Relaxed structures from a DFT study of NH3 adsorbed on Rh(111) precovered with 2.5 Me-amd per nm²

They can include metastable forms and reference structures, such as a clean host or a free molecule. Learned potentials proposed many of the starting structures, and made any amorphous part.

A slab (C16H39N9Rh100), relaxed in rev-vdW-DF2 with the first 50 atoms held:
164
Lattice="13.4753 0 0 -6.7377 11.67 0 0 0 25" pbc="T T F"
Rh 0 1.556 6
Rh 2.695 1.556 6
Rh 5.39 1.556 6
Rh 8.085 1.556 6
Rh 10.78 1.556 6
Rh -1.347 3.89 6
Rh 1.348 3.89 6
Rh 4.043 3.89 6
Rh 6.738 3.89 6
Rh 9.433 3.89 6
Rh -2.695 6.224 6
Rh 0 6.224 6
Rh 2.695 6.224 6
Rh 5.39 6.224 6
Rh 8.085 6.224 6
Rh -4.043 8.558 6
Rh -1.347 8.558 6
Rh 1.348 8.558 6
Rh 4.043 8.558 6
Rh 6.738 8.558 6
Rh -5.39 10.892 6
Rh -2.695 10.892 6
Rh 0 10.892 6
Rh 2.695 10.892 6
Rh 5.39 10.892 6
Rh 1.348 0.778 8.2
Rh 4.043 0.778 8.2
Rh 6.738 0.778 8.2
Rh 9.433 0.778 8.2
Rh 12.128 0.778 8.2
Rh 0 3.112 8.2
Rh 2.695 3.112 8.2
Rh 5.39 3.112 8.2
Rh 8.085 3.112 8.2
Rh 10.78 3.112 8.2
Rh -1.347 5.446 8.2
Rh 1.348 5.446 8.2
Rh 4.043 5.446 8.2
Rh 6.738 5.446 8.2
Rh 9.433 5.446 8.2
Rh -2.695 7.78 8.2
Rh 0 7.78 8.2
Rh 2.695 7.78 8.2
Rh 5.39 7.78 8.2
Rh 8.085 7.78 8.2
Rh -4.043 10.114 8.2
Rh -1.347 10.114 8.2
Rh 1.348 10.114 8.2
Rh 4.043 10.114 8.2
Rh 6.738 10.114 8.2
Rh 1.35 2.335 10.34
Rh 8.09 4.667 10.342
Rh -0.001 9.333 10.342
Rh 5.39 9.337 10.344
Rh 2.699 0.002 10.372
Rh -1.353 2.346 10.378
Rh 4.048 2.348 10.375
Rh 6.75 2.322 10.372
Rh 9.423 2.329 10.372
Rh -2.68 4.668 10.402
Rh 0.001 4.669 10.372
Rh 2.709 4.66 10.366
Rh 5.393 4.665 10.374
Rh -4.037 7.007 10.361
Rh -1.339 6.988 10.4
Rh 1.341 6.991 10.377
Rh 4.054 6.996 10.372
Rh 6.723 6.994 10.377
Rh -2.693 9.346 10.371
Rh 2.693 9.349 10.374
Rh -5.392 9.351 10.373
Rh -6.723 11.665 10.377
Rh -1.36 11.665 10.374
Rh 1.347 11.668 10.376
Rh 4.032 11.665 10.377
Rh 0.013 1.557 12.506
Rh 2.696 1.573 12.505
Rh 5.393 1.554 12.503
Rh 10.804 1.562 12.506
Rh 1.367 3.874 12.496
Rh 6.76 3.884 12.5
Rh 9.421 3.888 12.513
Rh 2.687 6.239 12.5
Rh 8.074 6.215 12.505
Rh -4.061 8.545 12.496
Rh -1.339 8.563 12.509
Rh 1.339 8.562 12.507
Rh 4.041 8.564 12.506
Rh 6.731 8.558 12.512
Rh -0.015 10.878 12.505
Rh 5.397 10.89 12.509
Rh 8.097 1.549 12.648
Rh -1.333 3.883 12.646
Rh 4.048 3.896 12.644
Rh -2.735 6.242 12.605
Rh -2.695 10.884 12.638
Rh 0.013 6.216 12.653
Rh 5.382 6.222 12.655
Rh -5.379 10.889 12.659
Rh 2.698 10.9 12.654
N 8.18 1.408 14.694
N -1.113 3.955 14.696
N 4.122 4.034 14.691
N 0.116 5.934 14.71
N 5.279 6.059 14.697
N -2.878 6.422 14.735
N -5.165 10.905 14.702
N -2.832 10.863 14.686
N 2.596 11.051 14.7
H 2.801 2.417 14.814
H 6.887 3.046 14.803
H 6.03 8.002 14.827
H 3.389 9.119 14.813
H -0.772 10.5 14.773
H 6.237 10.704 14.826
H 10.901 2.48 14.905
H 0.947 7.833 14.939
H -3.443 7.242 14.975
H 10.172 5.575 15.12
H -1.91 6.527 15.069
C 8.813 0.428 15.348
C -0.283 4.801 15.313
C 4.782 4.997 15.342
C -3.991 10.952 15.344
C 3.547 2.929 15.449
H 2.046 6.522 15.425
C 0.986 6.852 15.44
C -1.589 10.81 15.448
C 7.575 2.49 15.462
C 11.772 2.863 15.462
C 5.907 7.119 15.475
C 3.189 9.972 15.484
C 7.089 10.902 15.496
H -1.004 2.014 15.591
H 4.309 2.175 15.727
H 8.327 3.216 15.834
H 6.918 6.836 15.83
H 5.431 0.129 15.863
H 4.154 10.262 15.942
H 0.162 0.21 15.981
H 6.988 2.116 16.321
H 5.293 7.422 16.344
H 2.511 9.617 16.282
H -1.633 10.074 16.272
H 7.098 10.117 16.275
H 3.027 3.268 16.362
H 11.424 3.194 16.459
H 0.664 6.993 16.488
C 0.191 4.494 16.719
C 4.983 4.888 16.841
C 8.949 0.507 16.855
H 0.196 3.412 16.898
H 1.211 4.867 16.869
C -3.986 11.107 16.851
H 5.943 5.328 17.137
H 9.868 0.017 17.195
H 1.916 0.066 17.182
H 8.976 1.548 17.197
H 4.976 3.843 17.168
H -3.056 11.566 17.203
H 8.101 0.011 17.359
H 4.191 5.422 17.395
H -4.091 10.13 17.355
H -0.452 4.96 17.486

A slab (C16H39N9Rh100), relaxed in rev-vdW-DF2 with the first 50 atoms held:
164
Lattice="13.4753 0 0 -6.7377 11.67 0 0 0 25" pbc="T T F"
Rh 0 1.556 6
Rh 2.695 1.556 6
Rh 5.39 1.556 6
Rh 8.085 1.556 6
Rh 10.78 1.556 6
Rh -1.347 3.89 6
Rh 1.348 3.89 6
Rh 4.043 3.89 6
Rh 6.738 3.89 6
Rh 9.433 3.89 6
Rh -2.695 6.224 6
Rh 0 6.224 6
Rh 2.695 6.224 6
Rh 5.39 6.224 6
Rh 8.085 6.224 6
Rh -4.043 8.558 6
Rh -1.347 8.558 6
Rh 1.348 8.558 6
Rh 4.043 8.558 6
Rh 6.738 8.558 6
Rh -5.39 10.892 6
Rh -2.695 10.892 6
Rh 0 10.892 6
Rh 2.695 10.892 6
Rh 5.39 10.892 6
Rh 1.348 0.778 8.2
Rh 4.043 0.778 8.2
Rh 6.738 0.778 8.2
Rh 9.433 0.778 8.2
Rh 12.128 0.778 8.2
Rh 0 3.112 8.2
Rh 2.695 3.112 8.2
Rh 5.39 3.112 8.2
Rh 8.085 3.112 8.2
Rh 10.78 3.112 8.2
Rh -1.347 5.446 8.2
Rh 1.348 5.446 8.2
Rh 4.043 5.446 8.2
Rh 6.738 5.446 8.2
Rh 9.433 5.446 8.2
Rh -2.695 7.78 8.2
Rh 0 7.78 8.2
Rh 2.695 7.78 8.2
Rh 5.39 7.78 8.2
Rh 8.085 7.78 8.2
Rh -4.043 10.114 8.2
Rh -1.347 10.114 8.2
Rh 1.348 10.114 8.2
Rh 4.043 10.114 8.2
Rh 6.738 10.114 8.2
Rh 1.349 2.336 10.341
Rh 8.087 4.665 10.338
Rh -0.003 9.336 10.341
Rh 5.395 9.337 10.345
Rh 2.698 0.001 10.373
Rh -1.352 2.344 10.38
Rh 6.747 2.322 10.371
Rh 9.42 2.324 10.371
Rh 4.047 2.351 10.373
Rh -2.679 4.655 10.367
Rh 0.002 4.67 10.371
Rh 2.708 4.662 10.368
Rh 5.392 4.668 10.374
Rh -4.038 7.006 10.361
Rh -1.333 6.996 10.372
Rh 1.343 6.993 10.375
Rh 4.053 6.998 10.373
Rh 6.726 6.999 10.376
Rh -5.38 9.346 10.405
Rh -2.705 9.345 10.402
Rh 2.693 9.35 10.375
Rh -6.722 11.663 10.378
Rh -1.364 11.663 10.377
Rh 1.346 11.668 10.376
Rh 4.032 11.665 10.378
Rh 0.008 1.565 12.507
Rh 2.693 1.584 12.5
Rh 5.39 1.56 12.502
Rh 10.804 1.563 12.506
Rh 1.357 3.882 12.5
Rh 6.755 3.885 12.499
Rh 9.425 3.896 12.509
Rh -2.712 6.212 12.5
Rh 2.682 6.241 12.502
Rh 8.078 6.194 12.501
Rh -1.335 8.554 12.509
Rh 1.337 8.563 12.505
Rh 4.039 8.566 12.507
Rh 6.721 8.561 12.513
Rh -0.017 10.877 12.506
Rh 5.395 10.89 12.51
Rh 8.094 1.552 12.642
Rh -1.347 3.896 12.649
Rh 4.044 3.906 12.643
Rh -0.007 6.222 12.646
Rh -4.047 8.507 12.598
Rh -2.695 10.902 12.649
Rh 5.382 6.229 12.653
Rh -5.383 10.912 12.663
Rh 2.694 10.904 12.656
N 8.165 1.423 14.688
N -1.285 4.077 14.689
N 4.071 4.093 14.687
N -0.004 6.025 14.686
N 5.274 6.09 14.697
N -4.039 8.239 14.726
N -2.842 11.028 14.708
N -5.173 11.072 14.723
N 2.583 11.067 14.702
H 2.743 2.482 14.784
H 10.724 2.595 14.818
H 6.831 3.029 14.799
H 0.853 7.923 14.84
H 6.107 8.002 14.813
H 3.355 9.129 14.825
H -0.798 10.603 14.831
H 6.226 10.936 14.883
H 9.113 7.295 14.957
H -3.086 8.377 15.073
H -4.668 8.954 15.11
C 8.804 0.45 15.346
C -0.544 4.986 15.331
C 4.718 5.06 15.345
C 7.563 2.515 15.446
C 0.765 7.004 15.444
C -3.995 11.224 15.352
C 3.409 3.048 15.458
C 11.466 3.083 15.472
C 5.892 7.15 15.482
C 3.177 9.991 15.489
C -1.593 11.033 15.465
C -6.398 11.294 15.484
H 5.469 0.385 15.738
H 0.164 0.699 15.685
H 1.797 6.653 15.651
H 8.308 3.272 15.76
H 4.133 2.329 15.887
H 12.128 2.286 15.863
H 6.853 6.83 15.935
H 4.153 10.275 15.927
H 7.019 2.155 16.34
H 2.784 3.457 16.274
H 10.92 3.54 16.319
H 5.23 7.519 16.288
H 2.507 9.653 16.302
H 0.277 7.277 16.397
H -1.655 10.418 16.384
H 7.072 10.747 16.447
C -0.301 4.834 16.82
C -4.001 11.585 16.824
C 8.955 0.544 16.851
C 4.826 4.991 16.855
H 1.999 0.706 17.018
H -0.411 3.791 17.134
H 0.713 5.162 17.08
H 9.877 0.054 17.185
H 3.714 0.274 17.158
H 8.99 1.588 17.18
H 4.792 3.955 17.21
H 5.766 5.436 17.203
H 4 5.54 17.34
H 8.113 0.055 17.37
H -1.008 5.44 17.413
H -4.279 10.722 17.452

A slab (C16H39N9Rh100), relaxed in rev-vdW-DF2 with the first 50 atoms held:
164
Lattice="13.4753 0 0 -6.7377 11.67 0 0 0 25" pbc="T T F"
Rh 0 1.556 6
Rh 2.695 1.556 6
Rh 5.39 1.556 6
Rh 8.085 1.556 6
Rh 10.78 1.556 6
Rh -1.347 3.89 6
Rh 1.348 3.89 6
Rh 4.043 3.89 6
Rh 6.738 3.89 6
Rh 9.433 3.89 6
Rh -2.695 6.224 6
Rh 0 6.224 6
Rh 2.695 6.224 6
Rh 5.39 6.224 6
Rh 8.085 6.224 6
Rh -4.043 8.558 6
Rh -1.347 8.558 6
Rh 1.348 8.558 6
Rh 4.043 8.558 6
Rh 6.738 8.558 6
Rh -5.39 10.892 6
Rh -2.695 10.892 6
Rh 0 10.892 6
Rh 2.695 10.892 6
Rh 5.39 10.892 6
Rh 1.348 0.778 8.2
Rh 4.043 0.778 8.2
Rh 6.738 0.778 8.2
Rh 9.433 0.778 8.2
Rh 12.128 0.778 8.2
Rh 0 3.112 8.2
Rh 2.695 3.112 8.2
Rh 5.39 3.112 8.2
Rh 8.085 3.112 8.2
Rh 10.78 3.112 8.2
Rh -1.347 5.446 8.2
Rh 1.348 5.446 8.2
Rh 4.043 5.446 8.2
Rh 6.738 5.446 8.2
Rh 9.433 5.446 8.2
Rh -2.695 7.78 8.2
Rh 0 7.78 8.2
Rh 2.695 7.78 8.2
Rh 5.39 7.78 8.2
Rh 8.085 7.78 8.2
Rh -4.043 10.114 8.2
Rh -1.347 10.114 8.2
Rh 1.348 10.114 8.2
Rh 4.043 10.114 8.2
Rh 6.738 10.114 8.2
Rh 4.045 2.335 10.341
Rh -2.693 4.667 10.341
Rh -1.338 7.01 10.35
Rh -5.389 9.337 10.345
Rh 5.395 0.001 10.371
Rh 1.344 2.342 10.379
Rh 9.444 2.323 10.37
Rh 12.116 2.325 10.37
Rh 6.743 2.353 10.376
Rh 0.017 4.657 10.367
Rh 2.697 4.67 10.37
Rh 5.403 4.663 10.364
Rh 8.088 4.667 10.375
Rh 1.365 6.997 10.398
Rh 4.037 6.995 10.375
Rh 6.751 6.997 10.37
Rh 9.421 6.996 10.374
Rh 0.006 9.348 10.4
Rh 2.682 9.331 10.37
Rh 5.384 9.348 10.376
Rh -2.693 9.351 10.374
Rh -4.028 11.665 10.377
Rh 1.335 11.665 10.375
Rh 4.038 11.665 10.377
Rh 6.726 11.664 10.378
Rh 0.023 1.561 12.504
Rh 2.703 1.558 12.511
Rh 5.386 1.578 12.501
Rh 8.087 1.569 12.499
Rh -1.355 3.899 12.507
Rh 4.053 3.873 12.493
Rh 9.453 3.889 12.498
Rh -2.685 6.216 12.514
Rh -0.04 6.214 12.511
Rh 5.388 6.24 12.495
Rh -1.375 8.522 12.51
Rh -4.046 8.557 12.509
Rh 4.045 8.565 12.505
Rh 6.737 8.564 12.507
Rh -5.385 10.89 12.509
Rh 2.684 10.886 12.505
Rh 10.791 1.554 12.643
Rh 1.347 3.887 12.643
Rh 6.737 3.903 12.649
Rh 2.705 6.193 12.649
Rh 8.082 6.224 12.648
Rh 1.345 8.546 12.603
Rh -0.014 10.911 12.646
Rh -2.692 10.892 12.65
Rh 5.391 10.903 12.662
N 10.872 1.437 14.69
N 1.428 4.026 14.69
N 6.735 4.128 14.694
N 2.829 5.886 14.703
N 8.032 6.066 14.688
N 1.194 8.406 14.732
N -2.503 10.929 14.7
N -0.179 11.095 14.708
N 5.293 11.081 14.712
H -0.134 2.649 14.824
H 5.313 2.597 14.799
H 9.527 3.033 14.806
H 3.983 7.622 14.848
H -4.497 7.925 14.797
H 6.113 9.162 14.836
H -4.537 10.488 14.827
H 1.912 11.127 14.812
H 1.22 7.408 14.971
H 0.31 8.845 15.01
H 1.975 8.885 15.187
C 2.254 4.848 15.335
C 7.438 5.064 15.343
C -1.357 11.155 15.346
C 11.516 0.468 15.351
C 10.281 2.538 15.443
C 3.803 6.7 15.427
C 1.046 11.417 15.435
C 0.681 3.036 15.456
C 5.977 3.158 15.477
H 4.786 6.194 15.515
C 8.757 7.071 15.457
C 5.897 10.013 15.503
C -3.738 10.889 15.471
H 7.892 0.832 15.614
H 1.309 2.169 15.742
H 11.028 3.309 15.718
H 2.676 0.229 15.795
H -3.747 6.691 15.828
H 6.633 2.425 15.983
H 6.854 10.317 15.967
H 5.342 3.642 16.242
H 8.165 7.452 16.31
H 5.219 9.651 16.3
H 9.767 2.194 16.359
H 0.228 3.469 16.367
H 3.455 6.988 16.436
H -3.658 10.236 16.36
H 1.123 10.889 16.404
C 2.533 4.611 16.806
C -1.415 11.474 16.827
C 11.67 0.576 16.855
C 7.572 4.998 16.851
H 4.481 0.479 17.038
H 2.458 3.544 17.049
H 3.538 4.948 17.081
H 12.565 0.048 17.202
H 6.238 0.287 17.18
H 11.755 1.624 17.167
H 7.38 3.989 17.23
H 8.583 5.29 17.16
H 6.866 5.686 17.347
H 10.802 0.141 17.381
H 1.812 5.149 17.445
H -1.573 10.562 17.426
